Simulation summary

* bare Ru(0001), full inhibitor layer of chlorotrimethylsilane (bound by SiMe3Cl → SiC3H8Cl* + ½ H2), 1.57 nm² cell, 1.9 molecules per nm²: r²SCAN+rVV10 (remark: a denser layer of further products may form; a molecule has in effect broken; another form might fill its gaps) mean length of the Si-Ru bonds to the surface 2.34 Å, mean length of the C-Ru bonds to the surface 2.15 Å, mean length of the Cl-Ru bonds to the surface 2.52 Å, mean Bader charge of a molecule's largest adsorbed fragment -0.40 e, change in the cell's dipole moment from the uninhibited surface (positive if its positive end points outward) 1.10 e Å